Calculated properties

When the gas-phase dissociative ionization e⁻ + Te(OH)(OiPr) → Te(OiPr) + OH⁺ + 2 e⁻ is calculated with PBE0-D3(BJ)//ωB97X-D3(BJ) (remark: not checked against measurements), the thermochemical threshold energy at 0 K is 15.72 eV.
We ran PBE0-D3(BJ)//ωB97X-D3(BJ) on the gas-phase dissociative ionization e⁻ + AlH(SiMe3) → Al(SiMe3) + H⁺ + 2 e⁻ (remark: not checked against measurements) and found that its thermochemical threshold energy at 0 K is 16.00 eV.
When the gas-phase ion-pair process e⁻ + Mo(NH2)3 → Mo(NH2)2⁺ + NH2⁻ + e⁻ is calculated with B2GP-PLYP-D3(BJ)//ωB97X-D3(BJ) (remark: not checked against measurements), the thermochemical threshold energy at 0 K is 9.76 eV.
When the reaction TiCl2(NH2)2(g) + e⁻ → TiCl2(NH2)(g) + NH2⁻(g) is calculated with PBE0-D3(BJ)//ωB97X-D3(BJ) (remark: not checked against measurements), the thermochemical threshold energy at 0 K is 2.79 eV.
We ran B2GP-PLYP-D3(BJ)//ωB97X-D3(BJ) on the gas-phase dissociative ionization e⁻ + Mo(EtCp)(CO)2(NO) → Mo(CO)2(NO) + EtCp⁺ + 2 e⁻ (remark: not checked against measurements; the double hybrid and the other functionals disagree; spin-contaminated; a ground state's spin is unsure) and found that its thermochemical threshold energy at 0 K is 13.89 eV.
When the gas-phase dissociative electron attachment e⁻ + isoprene → CH3C(CH2)CCH2 + H⁻ (parent molecule: 2-methyl-1,3-butadiene) is calculated with CCSD(T)//ωB97X-D3(BJ) (remark: not checked against measurements), the thermochemical threshold energy at 0 K is 3.63 eV.
When the reaction Si(SiH3)Cl(g) + e⁻ → SiCl⁺(g) + SiH3(g) + 2e⁻ is calculated with ωB97M-V//ωB97X-D3(BJ) (remark: not checked against measurements), the thermochemical threshold energy at 0 K is 9.59 eV.
When the gas-phase ion-pair formation e⁻ + AlMe(NH2) → Al(NH2)⁺ + CH3⁻ + e⁻ is calculated with ωB97M-V//ωB97X-D3(BJ) (remark: not checked against measurements), the thermochemical threshold energy at 0 K is 9.96 eV.